Calculated properties

Within DFT (r2SCAN), the intermetallic Ta<sub>5</sub>Mn<sub>4</sub>Fe(101) surface in P4/mmm (8.9 Å film) is found to have a work function of 3.93 eV.

A two-dimensional (2D) nanosheet of gold indium telluride AuInTe<sub>2</sub> in Pccm (2 layers) was studied in HISS, where its theoretical smallest direct gap equals 2.504 eV.

Within DFT (r2SCAN), a neutral interstitial nitrogen atom in calcium tin antimonide Ca<sub>5</sub>Sn<sub>2</sub>Sb in I4/mcm (32-atom cell) is found to have a density of states within about 0.4 eV of the Fermi level of 0.258 states/eV per atom.

Within DFT (r2SCAN), the GeSeSnTe(010) surface in R3m (4.2 Å film) is found to have a theoretical band gap of 1.00 eV.

Within vdW-DF-C09, an arsenic substitutional on silicon (6-fold site) in scandium iridium silicide ScIr<sub>6</sub>Si<sub>4</sub> in P-6m2 (1 in 12) (remark: doubtful: it includes the strain energy of another functional's geometry) is found to have a substitution energy of 1.48 eV.

A neutral vacancy on the fluorine sublattice in FH<sub>3</sub>K<sub>4</sub> in Pm-3m (32-atom cell, from the pure elements) was studied in SevenNet-l3i5 (machine-learned potential), where its defect formation energy equals 5.27 eV.

A (010)-oriented surface of titanium molybdenum carbide Ti<sub>5</sub>MoC<sub>6</sub> in C2/m (13.7 Å film) was studied in WC, where its density of states within about 0.2 eV of the Fermi level equals 0.349 states/eV per atom.

A selenium substitutional on sulfur in platinum rhodium sulfide PtRh<sub>2</sub>S<sub>4</sub> in I4<sub>1</sub>/amd (1 in 16) was studied in DFT (r2SCAN), where its density of states within about 0.4 eV of the Fermi level equals 0.513 states/eV per atom.

Within MS-PBEl, a tin substitutional on indium (site 2 of 2) in lanthanum indium oxide La<sub>9</sub>In<sub>3</sub>O<sub>2</sub> in P-3m1 (1 in 6) (remark: doubtful: it includes the strain energy of another functional's geometry) is found to have a substitution energy of -0.54 eV.

Within SG4, the magnesium cadmium zinc telluride MgCd<sub>2</sub>Zn<sub>3</sub>Te<sub>6</sub> in Pm is found to have a theoretical widest gap near the Fermi level of 1.001 eV and a theoretical gap between filled and empty levels of 1.001 eV.

AsLa<sub>3</sub>Mg<sub>6</sub>P<sub>8</sub>Zn<sub>3</sub> in P31m (close pair) was studied in hybrid DFT (HSE06), where its theoretical widest gap near the Fermi level equals 1.134 eV and its theoretical gap between filled and empty levels equals 1.134 eV.

Within rev-vdW-DF2, a neutral vacancy on the cadmium sublattice (site 3 of 7) in Cd<sub>7</sub>SeTe<sub>7</sub>Zn in R3m (48-atom cell, from the pure elements) (remark: doubtful: it includes the strain energy of another functional's geometry) is found to have a defect formation energy of 1.97 eV.

A neutral Sn-on-Au antisite (next to 3 Bi, 2 Cu and 3 Sn) in Au2Cu2Sn3Bi in P3m1 (32-atom cell, from the pure elements) was studied in hybrid DFT (HSE06) (remark: doubtful: it includes the strain energy of another functional's geometry), where its defect formation energy equals 0.96 eV.

the trititanium aluminide(100) surface in Pmmn (9.2 Å film) was studied in r²SCAN+rVV10, where its density of states within about 0.2 eV of the Fermi level equals 1.157 states/eV per atom.

Within hybrid DFT (HSE06), neutral antisite ruthenium on the titanium sublattice in titanium ruthenium germanide TiRuGe in Pnma (24-atom cell, from the pure elements) (remark: doubtful: it includes the strain energy of another functional's geometry) is found to have a defect formation energy of 1.61 eV.

Within HSEsol, a two-dimensional (2D) nanosheet of S<sub>2</sub>SnTe<sub>2</sub>Zr in Pm (3 layers) (remark: doubtful) is found to have a work function of 5.69 eV.

Within HISS, the strontium tellurate(010) surface in P2/c (12.1 Å film) is found to have an electron affinity of 2.50 eV.

Within DFT (r2SCAN), In<sub>2</sub>SbSe in P4/mmm is found to have a density of states within about 0.2 eV of the Fermi level of 0.302 states/eV per atom and a mean Fermi velocity of 9.863 10⁵ m/s.

Within DFT (r2SCAN), intermetallic PdAuCu<sub>2</sub>Sn<sub>2</sub> in Imma is found to have a volume of 17.5 Å³/atom.

Within DFT (r2SCAN), the intermetallic Fe<sub>4</sub>Pd<sub>5</sub>(100) surface in I4/mmm (8.0 Å film) is found to have a surface energy of 1.86 J/m2.

A zinc substitutional on copper in Al<sub>2</sub>CuFeIr<sub>2</sub>Ti<sub>2</sub> in P-4m2 (1 in 4) was studied in DFT (r2SCAN), where its density of states within about 0.4 eV of the Fermi level equals 0.383 states/eV per atom.

An antimony substitutional on phosphorus (next to 3 Mo and 3 Ta) in tantalum niobium molybdenum phosphide TaNbMo<sub>4</sub>P<sub>6</sub> in P-6m2 (1 in 18) was studied in DFT (r2SCAN), where its lattice constant a equals 3.278 Å, its lattice constant c equals 19.55 Å, its mean distance from the doped site to its 6 nearest neighbours equals 2.665 Å and its change in volume per atom equals 1.882 %.

the lanthanum palladium silicide La<sub>2</sub>PdSi<sub>3</sub> in P6/mmm was studied in r²SCAN+rVV10+SOC, where its density of states within about 0.4 eV of the Fermi level equals 0.400 states/eV per atom.

Within MACE-MPA-0 (machine-learned potential), a cadmium substitutional on indium (11-fold site) in intermetallic Pt<sub>2</sub>In<sub>3</sub> in P-3m1 (1 in 18) is found to have a substitution energy of 0.19 eV.

P substituting for N in SrLaRh2N2 in P-4m2 (1 in 8) was studied in mBEEF, where its density of states within about 0.4 eV of the Fermi level equals 0.394 states/eV per atom.

Within hybrid DFT (HSE06), the IPdTe(001) surface in P4<sub>2</sub>/mmc (11.2 Å film) (remark: doubtful: it includes the strain energy of another functional's geometry) is found to have a surface energy of 0.08 J/m2.

Ge substituting for Al in CdAl2Te4 in P-42m (1 in 8) was studied in DFT (r2SCAN), where its substitution energy equals 1.91 eV.

Within BLYP, the 2H-silver(10-11) surface (6.6 Å film) is found to have a work function of 4.03 eV. In the lab, Ag (Fm-3m) shows a work function of 4.7 eV (clean surface).

A neutral Bi vacancy in BiGaO3 in Cm (30-atom cell) was studied in rMS-RPBEl, where its net spin moment of the cell equals 1 μB and its largest spin moment on one atom equals 0.209 μB.

the cadmium zinc telluride Cd<sub>3</sub>Zn<sub>4</sub>Te<sub>7</sub> in R3m was studied in TM, where its theoretical widest gap near the Fermi level equals 1.011 eV and its theoretical gap between filled and empty levels equals 1.011 eV.

Within r²SCAN+rVV10, Zr2PtGeSi in C2/m is found to have an energy of formation of -1.07 eV/atom.

Ga<sub>2</sub>InP<sub>2</sub>Sb in Imm2 was studied in PET-MAD-S 1.6+D3(BJ) (machine-learned potential), where its volume equals 24.3 Å³/atom.